Computed values

CaIn<sub>2</sub>P<sub>2</sub> in P6<sub>3</sub>/mmc, hexagonal; PBEsol, with HSE06's band energies; weighted electron mobility μ(m*<sub>DOS</sub>/m<sub>e</sub>)^(3/2): 150 cm² V⁻¹ s⁻¹; weighted hole mobility μ(m*<sub>DOS</sub>/m<sub>e</sub>)^(3/2): 79 cm² V⁻¹ s⁻¹; μ<sub>h</sub> ⊥ c (tetragonal, trigonal or hexagonal): 130 cm² V⁻¹ s⁻¹; electron mobility along [001] (tetragonal) or [0001] (trigonal or hexagonal): 400 cm² V⁻¹ s⁻¹; ambipolar mobility: 340 cm² V⁻¹ s⁻¹
samarium oxysulfide (Sm<sub>2</sub>O<sub>2</sub>S) in P-3m1, trigonal; PBEsol, with HSE06's band energies; weighted electron mobility μ(m*<sub>DOS</sub>/m<sub>e</sub>)^(3/2): 48 cm² V⁻¹ s⁻¹; weighted hole mobility μ(m*<sub>DOS</sub>/m<sub>e</sub>)^(3/2): 58 cm² V⁻¹ s⁻¹; μ<sub>h</sub> ⊥ c (tetragonal, trigonal or hexagonal): 18 cm² V⁻¹ s⁻¹; electron mobility along [001] (tetragonal) or [0001] (trigonal or hexagonal): 40 cm² V⁻¹ s⁻¹; ambipolar mobility: 21.7 cm² V⁻¹ s⁻¹
Li2MgSiTe4 in I-42m; PBEsol, with HSE06's band energies; weighted electron mobility μ(m*<sub>DOS</sub>/m<sub>e</sub>)^(3/2): 74 cm² V⁻¹ s⁻¹; electron mobility along [001] (tetragonal) or [0001] (trigonal or hexagonal): 110 cm² V⁻¹ s⁻¹
AlCuMg<sub>2</sub>Se<sub>4</sub> in I-42m, tetragonal; PBEsol, with HSE06's band energies; weighted electron mobility μ(m*<sub>DOS</sub>/m<sub>e</sub>)^(3/2): 44 cm² V⁻¹ s⁻¹; μ<sub>e</sub> along c: 570 cm² V⁻¹ s⁻¹